DFT results

BeGeAs₂(110) slab in I-42d, No. 122 / band alignment in G0W0 (on r2SCAN's bands) / electron affinity by G0W0 at the most stable face: 4.35 eV
cubic double perovskite NbAlSr₂O₆(100) slab / band alignment in G0W0 (on r2SCAN's bands) (remark: from the mean of two faces 2.1 eV apart; about 1.6 eV more on a face of like energy) / electron affinity by G0W0 at the most stable face: 1.25 eV
CaAl2O4 in P21/m, (010) surface / G0W0@r2SCAN, with the vacuum from r2SCAN / electron affinity by G0W0 at the most stable face: -0.73 eV / ionisation energy by G0W0 at the most stable face: 7.49 eV
Sc2In4O9 in P-3c1, (01-12) surface / G0W0@r2SCAN, with the vacuum from r2SCAN / electron affinity by G0W0 at the most stable face: 2.99 eV / ionisation energy by G0W0 at the most stable face: 7.35 eV